[r²SCAN] TiMoCu2 [P-6m2], on the lattice of TiTaCu2: density of states within about 0.2 eV of the Fermi level = 1.034 states/eV per atom, Drude plasma energy (mean over directions) = 4.617 eV, Drude plasma energy (in the basal plane) = 4.753 eV, Drude plasma energy (along c) = 4.333 eV, resistivity times mean free path, ρλ (mean over directions) = 8.701 10⁻¹⁶ Ω m², resistivity times mean free path, ρλ (in the basal plane) = 8.242 10⁻¹⁶ Ω m²
[PBE] TiTaC [P3m1]: density of states within about 0.2 eV of the Fermi level = 0.986 states/eV per atom, mean Fermi velocity = 2.642 10⁵ m/s
[LDA (VWN)] orthorhombic MoB: density of states within about 0.2 eV of the Fermi level = 0.452 states/eV per atom, mean Fermi velocity = 5.736 10⁵ m/s
[WC] Hf₂Si [I4/mcm]: density of states within about 0.2 eV of the Fermi level = 0.409 states/eV per atom